First-principles data

Within r2SCAN, Cu5Au6Ga [P2/m] is found to have an ωp of 7.36 eV, a Fermi-surface rms average of vF of 10.5 ×10⁵ m/s, an electrical resistivity times electron MFP of 9.82 ×10⁻¹⁶ Ω m², a smallest intraband plasma frequency of 7.28 eV, a largest principal plasma frequency of 7.41 eV and an electrical resistivity times electron mean free path (ρ·λ) for transport along the best axis of 9.60 ×10⁻¹⁶ Ω m².
Within r2SCAN, Sc6Zn2Al [Immm] is found to have an average volume per atom of 21.4 Å^3/atom.
Within r2SCAN+rVV10, Ba2SiP3 [Cmce] is found to have a n(Ba 5p) per atom summed over filled states of 6.0, a centroid of the occupied Ba 5p PDOS (EF = 0) of -12.61 eV, a n(Si 3p) per atom summed over filled states of 2.5, a n(P 3p) per atom summed over filled states of 4.3 and a centroid of the occupied P 3p PDOS (EF = 0) of -1.62 eV.
Within r2SCAN + SOC, CrMnRu4 [Amm2] is found to have an anisotropy constant K of 1.14 MJ/m³ and an anisotropy energy E_ani of 0.28 meV per magnetic atom.
Within r2SCAN+U, SrMn(PO4)2 [P-1] is found to have a Nv at 300 K of 2.7e+20 cm⁻³, an energy separation to the next valence band of the same spin of 0.13 eV and an energy offset to the valence-band maximum of the other spin channel of 0.05 eV.
CaNiTa2N4 [Cmcm] was studied in r2SCAN, where its mean atoms-in-molecules (AIM) basin volume for Ca equals 11.0 Å^3, its mean atoms-in-molecules (AIM) basin volume for Ni equals 9.3 Å^3, its mean atoms-in-molecules (AIM) basin volume for Ta equals 10.2 Å^3 and its mean atoms-in-molecules (AIM) basin volume for N equals 12.0 Å^3.
Within HSE06, AuSnTe3 [P-1] is found to have a calculated Eg (with SOC) of 0.00 eV.
Within r2SCAN+rVV10, C4H10Cu2I2N2 [C2/c] is found to have a n(C 2p) per atom summed over filled states of 2.8, a centroid of the occupied C 2p PDOS (E_VBM = 0) of -6.74 eV, a n(I 5p) per atom summed over filled states of 5.5 and a centroid of the occupied I 5p PDOS (E_VBM = 0) of -3.15 eV.